monoclinic AlGaBP3 (Pm); PW91 (remark: doubtful: it includes the strain energy of another functional's geometry); E_mix (ref. Ga2BP3 and Al2BP3, both Pm): 1.600 meV per atom